Computed values

Si substituting for Sb (6-fold site) in a sheet of Bi2Sb2S3Se3 (1 in 12) was studied in GGA-PBEsol (remark: doubtful), where its workfunction equals 4.40 eV.
Within r²SCAN, the (0 0 1) SnTi4Te8 surface [F-43m] (11.2 Å film) (remark: doubtful) is found to have a workfunction of 4.83 eV.
An atomically thin sheet of BiTeSe4 [P-1] (2 layers) was studied in r²SCAN+D3(BJ), where its workfunction equals 5.83 eV.
A (11-20) thin film of RhTiGe (about 9 Å thick (on the ordered crystal's own axes), with Ir for the outermost Rh) was studied in GGA-PBEsol, where its workfunction equals 4.67 eV.